Calculated properties

| Crystal | System | Functional | Remark | Conduction band minimum below the vacuum level [eV] |
|---|---|---|---|---|
| NbGaS2Se2 | two-dimensional structure | DFT (r2SCAN) | doubtful | 5.4 |
| Sb2SeTe2 | sheet, +1% biaxial strain in its plane | DFT (r2SCAN) | - | 4.5 |
| BiSbSTe2 | sheet | HSE06@PBE | doubtful | 4.0 |
| ordered W0.5Mo0.5Se2 | two-dimensional structure, +0.75% in-plane uniaxial strain perpendicular to the shortest lattice vector | DFT (PBE) | - | 3.7 |
| CdBi2Se4 | sheet, on the lattice of PbBi2Se4 | PBE+SOC | - | 5.3 |
| boron antimonide | two-dimensional structure | revPBE+D3(BJ) | - | 4.2 |
| Bi2SeTe2 | two-dimensional structure, +1% in-plane uniaxial strain perpendicular to the shortest lattice vector | DFT (PBEsol) | doubtful | 5.1 |
| germanium monosulfide | two-dimensional structure, in-plane εxx = εyy = +1% | HSE06@PBE | - | 3.1 |
| ZnGeBr5Cl | two-dimensional structure | DFT (PBEsol) | doubtful | 5.3 |
| ordered Hf0.5Zr0.5S2 | two-dimensional structure | LAK | - | 5.1 |
| BiInSb4Se6Te3 | two-dimensional structure | DFT (PBEsol) | doubtful | 4.8 |
| phosphorus triiodide | two-dimensional structure | DFT (PBE) | - | 4.0 |
| Al2SeS | sheet | PBEsol+SOC | - | 4.1 |
| cadmium manganese chloride (CdMnCl4) | two-dimensional structure | PBE+U | - | 3.6 |
| tin monoxide | two-dimensional structure, +1% in-plane uniaxial strain perpendicular to the shortest lattice vector | DFT (PBEsol) | - | 3.0 |
| W3S5Se | two-dimensional structure | HSE06@PBE | doubtful | 3.3 |